Calculated properties

Within DFT (r2SCAN), AlVNb2O8 in Cm (spins alternating (010) planes) is found to have a maximum local spin moment of 1.768 Bohr magnetons and a ΔE with respect to the FM-initialized state of 1.08 meV per V atom.